Task: estimate the LAK on r2SCAN geometries result for an In atom (bonded to 4 O; to 5 O without the defect; 3.79 Å from the defect) at an O vacancy holding one H (charge +1; as H on metal; the missing O was bonded to 1 In, 1 Ga and 1 Zn; nearest metals Ga at 1.6 Å, Zn at 2.1 Å, In at 2.5 Å, Zn at 3.0 Å and In at 3.6 Å) in low-density amorphous structure of InGaZnO4 at 5.24 grams per cubic centimetre (remark: such values missed their lab check, which had only other elements; a learned potential made the glass).
Answer: quadrupole coupling C_Q of ¹¹⁵In 212 MHz